a mean-field microkinetic model on optB88-vdW//rev-vdW-DF2 (worse than guessing on published processes) run on thermal ALD Ir on Ir(111), pulse sequence IrCl(CO)3 → 1,3-cyclohexadiene, doses: 10 Pa for 2 s then 100 Pa for 10 s, with 5 s purges, chd: 1,3-cyclohexadiene (remark: this model missed its lab check; the model has no sink for the precursor's carbon, so any that stays limits growth; unlimited, CVD-like growth from an endless supply of gas; growth may be false, as it's under a layer whose volatility is assumed) finished: net areal density of Ir atoms added per cycle at 200 °C = 0.24 atoms/nm²
a mean-field microkinetic model on rev-vdW-DF2 (worse than guessing on published processes) run on thermal ALD of IrSi on Si-terminated IrSi(011) (axes b < a < c) from IrF6, then SiH4, then H2, doses: 10 Pa for 2 s then 100 Pa for 10 s then 100 Pa for 10 s, with 5 s purges (remark: this model missed its lab check; saturation is unsure, as dense layers rebuild the surface; by-products leave only because the model's crowding weakens their binding; self-limited growth, off the film's composition; the amount may depend on the film's assumed reach) finished: net areal density of Ir atoms added per cycle at 400 °C = 17 atoms/nm², net areal density of Si atoms added per cycle at 400 °C = 28 atoms/nm²